[ωB97M-V/SMD//B3LYP-D4 with no outer waters] [Y(C4H5O6)(H2O)6]²⁺ in aqueous solution, dodecahedral, singlet, ligand bound by 1 alcohol OH and 1 carboxyl O, protonated at alcohol O, carboxyl O and coordinated alcohol O; ligand, in any protonation state: L-tartrate: HOMO energy = -10.734 eV, energy of the lowest unoccupied molecular orbital (which may be diffuse) = 0.336 eV, continuum solvation energy = -1044.3 kJ mol⁻¹, dipole moment μ about the centre of mass = 30.72 D
[PBEsol] unpassivated Ge(100) reconstructed into asymmetric dimers with p(2×2) periodicity, band of the symmetric C-H stretch of CH2 bonded to C and N (the lower in wavenumber of 2 such; one mode per cell) at the reacting site after the step Hf(NEtMe)4 → Hf(NEtMe)3* + NEtMe*, computational cell 1.3 nm² in area (remark: another conformer than in r2SCAN+rVV10; the product may have lower forms): ν̃_harm = 2850 cm-1
[rev-vdW-DF2] clean MgO(100) surface, ordered monolayer of the carboxylic acid C7H6O2 (R-COOH → RCOO* + H*, R = phenyl, H* on a surface anion), packing density 4.55 molecules/nm², 2 per supercell (remark: this kind of calculation missed its lab check; such changes were mostly too negative): vacuum level shift ΔE_vac on coating, excluding band bending = 0.38 eV
[HSE06 ΔSCF on r²SCAN+rVV10 geometries] hydroxylated monoclinic ZrO2(-111) surface (4.5 bridging OH/nm²), Zr atom (in C7H10NZr; bonded to N and 6 C, and to 2 O of the surface) of the adsorbed product of the step O-Zr(C5H5)(NMe2)2* → O-Zr(C5H5)(NMeCH2)* + HNMe2 (earlier: ZrCp(NMe2)3 binds at O-H and loses NMe2 as HNMe2), coverage = 0.75/nm2 (remark: not checked against measurements; the product may have lower forms; less sure for a transition metal in a compound): ΔBE Zr 3d5/2 vs. isolated ZrCp(NMe2)3 molecule (Zr bonded to 3 N and 5 C) = -0.63 eV
[r2SCAN] V_Si near the interface of Al2O3 on the 4H polytype of SiC, (0001) face, 0.8 Å into the 4H-SiC from interface 1, the Si face, (0001), of 4H-SiC against Al2O3, at a site bonded to 3 C + 1 O, Fermi level at the VBM of 4H-SiC, against Si (remark: one site in one model; the defect moves or rebonds away from this site; not checked against measurements): E_f (q = +2) = 4.84 eV, E_f (q = +1) = 6.38 eV
[r²SCAN+rVV10] α-cristobalite SiO2(101) surface with 4.9 single silanol groups per nm², gain peak (mostly the O-H stretch of weakly hydrogen-bonded OH bonded to Si; the higher in wavenumber of 2 such) in the infrared difference spectrum (after less before, reacting groups only, field normal to the surface, 20 cm-1 line width) of the step O-SiMe3* + BCl3 → O-BCl2* + SiMe3Cl (earlier: SiMe3(NMe2) binds at O-H and loses NMe2 as HNMe2), computational cell 1.6 nm² in area (remark: such values missed their lab check in r2SCAN+rVV10; the product may have lower forms): ν̃_harm = 3820 cm-1
[HSE06 ΔSCF on r²SCAN+rVV10 geometries] hydroxylated wurtzite ZnO(0001), with 5.6 bridging OH per nm², N atom (in C2H7GaNO; bonded to 2 C and Ga, and to Zn of the surface) of the adsorbed product of the step O-Ga(NMe2)2* + H2O → O-Ga(NMe2)(OH)* + HNMe2 (earlier: Ga(NMe2)3 monomer binds at O-H and loses NMe2 as HNMe2), coverage 0.92 per nm² (remark: its lab check passed, but had no case like this; the slab has an unscreened polarization field; the slab's own field lowers the top's lines by roughly 0.2 eV against the substrate's; the product may have lower forms): N 1s core ionization energy (relative to the vacuum level of the surface with no adsorbate, calibrated using one experimental peak) = 401.77 eV
[rev-vdW-DF2] Hf(NH)Cl3* dissociation to Hf(NH)Cl2* + Cl* on the HfN(100) surface exposing both Hf and N (remark: this method missed its lab check): intrinsic activation energy of the surface step, from the adsorbed reactant = 0.90 eV
[optB88-vdW//rev-vdW-DF2] reaction Rh(EtCp)(cod)* → Rh(EtCp)* + cod* on Rh(111) precovered with 7.6 O per nm², 1.57 nm² cell, cod: 1,5-cyclooctadiene (remark: the same calculation in rev-vdW-DF2 missed its lab check on clean surfaces' barriers; includes a transfer of charge that depends on the cell, and is probably overstated; the layer has a lower arrangement that the search missed; the search may have missed a lower arrangement of the layer; the path may rise further; only an estimate, as no saddle converged): intrinsic activation energy of the surface step, from the adsorbed reactant = 1.31 eV
[ωB97M-V//r²SCAN+rVV10] (100) AgCl surface, reaction AgI* → Ag vacancy + AgI(g) at a top Ag atom (originally bonded to 4 Cl), periodic surface cell, 1.81 nm² in area (remark: not checked against measurements; the whole slab distorted, so it may not be the real surface): ΔE_des of the etch product = 3.19 eV
[TASK on r²SCAN geometries] diamond (Fd-3m) with Sb on 3.12% of the C sites (5.5×10²¹ cm⁻³), periodic array of neutral dopants, at the undoped r2SCAN lattice, no spin-orbit coupling (remark: the same calculation in HSE06 missed its lab check): calculated doped-minus-undoped band gap difference using the host-like band edges = -0.538 eV
[ωB97X-D3(BJ)] the gas-phase ligand exchange WO2Cl2 + SiH(CH3)3 → WH(O)2Cl + SiCl(CH3)3: Δ_rS(298 K, 1 bar) = 8.0 J/(mol K), ZPE correction to ΔH_rxn = -1.4 kJ mol⁻¹
[HSE06 on r²SCAN geometries] a-InZnO (In:Zn = 2:1), In atom (bonded to 6 O; 2.88 Å from the defect) at interstitial H (charge +1; as a hydroxyl; nearest metals Zn at 2.4 Å, In at 2.6 Å, Zn at 2.8 Å, In at 2.9 Å and In at 2.9 Å) (remark: such values missed their lab check, which had only other elements; a learned potential made the glass): ¹¹⁵In quadrupolar coupling constant C_Q = 332 MHz
[ωB97X-D3(BJ)] product complex of the gas-phase ligand exchange Co(tmeda)Cl2 + SiH2I2 → Co(tmeda)ClI + SiH2ClI, quartet; tmeda: tetramethylethylenediamine: entropy relative to the separated reactants at 298 K and 1 bar = -171.0 J/(mol K), Hirshfeld fragment charge (first reactant) = 0.27 e, net unpaired spin population on the atoms from the first reactant = 2.90
[r2SCAN] amorphous In-Zn oxide (In:Zn = 1:5), O atom (bonded to 4 Zn; 3.26 Å from the defect) at an O vacancy holding one H (charge +1; as H on metal; the missing O was bonded to 4 Zn; nearest metals Zn at 1.9 Å, Zn at 2.0 Å, Zn at 2.1 Å, Zn at 3.1 Å and Zn at 3.1 Å) (remark: such values missed their lab check; a learned potential made the glass): C_Q(¹⁷O) = -1.34 MHz, EFG asymmetry parameter η = 0.86
[r2SCAN] a-InGaO (In:Ga = 1:2), O atom (bonded to 1 In and 2 Ga; 2.79 Å from the defect) at an O vacancy holding one H (charge -1; as H on metal; the missing O was bonded to 2 In and 1 Ga; nearest metals Ga at 1.6 Å, In at 2.4 Å, In at 2.5 Å, Ga at 3.2 Å and Ga at 3.4 Å) (remark: such values missed their lab check; a learned potential made the glass; metals trap two of the electrons, and in HSE06 such forms are almost never as stable as charge +1; includes a lasting rearrangement of the glass): C_Q(¹⁷O) = 5.17 MHz, EFG asymmetry parameter η = 0.10
[r²SCAN on HSE06 geometries] InP, complex of substitutional O on the P site and substitutional Si on the In site (O_{P}–Si_{In}), charge +1, spin 1/2, about Cs symmetry, nucleus: Si with 1 O at 1.62 Å and 3 P at 2.30 to 2.37 Å, part of the defect, 4.22 Å from the atom with the most spin (remark: this charge is never the stable one; the isotropic part lacks core polarization): ²⁹Si Fermi contact term = -15.5 MHz, ²⁹Si dipolar hyperfine coupling T (A∥ = a_iso + 2T) = -2.18 MHz
[r²SCAN+rVV10] a shorted capacitor of polar (Pca21) Hf0.5Zr0.5O2 (001) between Ta-ended TaN(111) electrodes, 8 cation planes thick, ordered alloy, rock-salt TaN strained to fit the film, abrupt single-domain model, polarization counted from cubic fluorite, with 1/2 O added and 1/2 H added for each outermost cation at its top interface, polarized away from the top interface, planes counted from the interface that the polarization points away from (remark: not checked against measurements; an electrode reconstructed): local cation–anion polar displacement normal to the interface at cation plane 7 = 0.35 angstrom
[LC-ωPBE-D3(BJ)/SMD//B3LYP-D4] the aqueous reaction H2O + Ga(OH)2(OGaCl2(H2O))(H2O) → GaCl2(OH)(H2O) + Ga(OH)3(H2O), undissociated molecules at 1 mol/L in pure water, no explicit solvent (remark: checked against only a few measurements): ΔG at 25 °C = 42.6 kJ mol⁻¹
[HSE06] cubic Y2O3, oxygen–yttrium divacancy (v_{O}–v_{Y}), charge -2, spin 1/2, on the Y site with 6 O at a mean 2.28 Å, about C1 symmetry, nucleus: O with 4 Y at 2.22 to 2.34 Å, 4.29 Å from the atom with the most spin (remark: the sign means little, as η is near 1): quadrupolar coupling constant χ of oxygen-17 = 0.75 MHz, EFG asymmetry parameter η = 0.91
[ωB97X-D3(BJ)] gaseous Co(CF3)(CO)3⁻, doublet, anion of: tricarbonyl(trifluoromethyl)cobalt: Hirshfeld charge q(Co) = -0.10 e, net Hirshfeld charge on the CF3 ligand = -0.47 e, min. signed Hirshfeld charge on one CO ligand = -0.15 e, maximum Hirshfeld partial charge among the CO ligands = -0.13 e, Hirshfeld spin population on the Co atom = 0.88, sum of Hirshfeld atomic spin populations over the trifluoromethyl ligand = 0.04
[r2SCAN] Si (Fd-3m), interstitial Ga at the perfect screw dislocation, Burgers vector 1/2⟨110⟩, line along ⟨110⟩, core structure: glide set, reconstructed with a double period, one defect per 15.4 Å of line (remark: this method missed its lab check): binding energy to the dislocation (positive = attractive) at a Fermi level 0.21 eV above the VBM = 1.30 eV, binding energy to the dislocation (positive = attractive) at a Fermi level 0.57 eV above the VBM = 1.86 eV
[rev-vdW-DF2] CH3 adsorbed on Co/Si-terminated CoSi(100) precovered with 0.6 iPr-dad per nm², 1.56 nm² cell, iPr-dad: 1,4-diisopropyl-1,4-diazabutadiene: Bader net charge Q_ads = -0.66 e, ΔWF on adsorption = -0.09 eV, highest harmonic wavenumber of the adsorbate = 3026 cm-1
[HSE06 on r²SCAN geometries] Rh interstitial in a-As2Se3, charge +2, Fermi level at the gap centre, ⟨lowest-energy site⟩ averaged over the simulation cells (remark: not checked against measurements; a learned potential made the glass; the guest binds to a flaw of the glass in some cells; charge or spin leaves the guest in some cells): insertion energy relative to an isolated Rh atom = -4.35 eV